First-principles data

Formula	Symmetry	Case	Theory	Remark	Result
ScIrSb	Pnma	-	r2SCAN, for the best-conducting or the mean polarisation	-	first plasmon energy E_p (best-conducting or mean polarisation) 18.53 eV
Se5 Sr1 Y4	R3̄m	-	r2SCAN+rVV10, for the best-conducting or the mean polarisation	-	first plasmon energy E_p (best-conducting or mean polarisation) 2.43 eV
Cs1 Pa2 S6	P4/mmm	-	r2SCAN+rVV10, for the best-conducting or the mean polarisation	-	first plasmon energy E_p (best-conducting or mean polarisation) 0.92 eV
Ga1 In1 S1	P3̄m1	-	r2SCAN+rVV10, for the best-conducting or the mean polarisation	above a zero of ε1 at 3.24 eV that is too damped to count	first plasmon energy E_p (best-conducting or mean polarisation) 14.45 eV
Cl6 Hg4 Ta1	P3̄1m	-	r2SCAN+rVV10, for the best-conducting or the mean polarisation	-	first plasmon energy E_p (best-conducting or mean polarisation) 2.60 eV
Al1 Ca1 Pd1	Pbcm	-	r2SCAN, for the best-conducting or the mean polarisation	-	first plasmon energy E_p (best-conducting or mean polarisation) 11.66 eV
Ga2 Mg1	I4₁/amd	-	r2SCAN, for the best-conducting or the mean polarisation	-	first plasmon energy E_p (best-conducting or mean polarisation) 13.77 eV
Ca1 Cu1 In2	Cmcm	-	r2SCAN+rVV10, for the best-conducting or the mean polarisation	above a zero of ε1 at 1.29 eV that is too damped to count	first plasmon energy E_p (best-conducting or mean polarisation) 11.92 eV
Ca1 Sn4	I4/m	-	r2SCAN, for the best-conducting or the mean polarisation	-	first plasmon energy E_p (best-conducting or mean polarisation) 13.01 eV
Ca2 Rh2 Zn1	C2/c	-	r2SCAN, for the best-conducting or the mean polarisation	-	first plasmon energy E_p (best-conducting or mean polarisation) 7.99 eV
Cl1 S1 Zr1	Cmcm	-	r2SCAN+rVV10, for the best-conducting or the mean polarisation	-	first plasmon energy E_p (best-conducting or mean polarisation) 2.43 eV
Br2 I1 Se1	Imm2	wavelength: 633, thickness: 10	r2SCAN, for the best-conducting or the mean polarisation	-	first plasmon energy E_p (best-conducting or mean polarisation) 4.01 eV; photon energy at which the interband ε_2 reaches 1 for the best-conducting or the mean polarization 2.44 eV